crystal  symmetry  system  theory  remark  result
AlN  P63mc  wurtzite structure, in compression along [2-1-10], other stresses relaxed  DFT (r2SCAN)  -  strain energy at 0.8% compressive strain 0.8 meV per atom; strain energy at 2% compressive strain 4.8 meV per atom; strain energy at 4% compressive strain 19.8 meV per atom; strain energy at 6% compressive strain 46.4 meV per atom; strain energy at 8% compressive strain 86.0 meV per atom; strain energy at 10% compressive strain 140.3 meV per atom
tungsten silicide  I4/mmm, no. 139  C11b-type, sheared along [100] on the (013) plane, remaining stresses relaxed to zero  DFT (r2SCAN)  -  E_strain at shear strain γ = 19% 288.8 meV per atom; E_strain at shear strain γ = 21% 337.3 meV per atom; E_strain at shear strain γ = 24.5% 410.1 meV per atom
Al2O3  R-3c  corundum-type structure, in uniaxial strain normal to (0001), lateral lattice held  DFT (r2SCAN)  past the first instability in r2SCAN  strain energy at 15% tensile strain 257.1 meV per atom; strain energy at 18% tensile strain 354.4 meV per atom; strain energy at 21% tensile strain 454.3 meV per atom
elemental silicon  Fd-3m, no. 227  ordered alloy formed by replacing 1 out of every 8 Si atoms with As, electrically neutral P-43m cell of Si₇As, shear loading along [11-2] on (111), fully relaxed apart from the imposed shear  DFT (r2SCAN)  -  E_strain at shear strain γ = 42% 238.2 meV per atom; E_strain at shear strain γ = 45.5% 275.1 meV per atom; E_strain at shear strain γ = 49% 312.8 meV per atom; E_strain at shear strain γ = 52.5% 327.3 meV per atom